{"compound": "MnNiAs2", "space_group": "Pmn21, No. 31", "method": "DFT-r2SCAN", "mean Mn Bader volume [Å^3]": 10.8, "mean Ni Bader volume [Å^3]": 11.6, "mean As Bader volume [Å^3]": 19.7}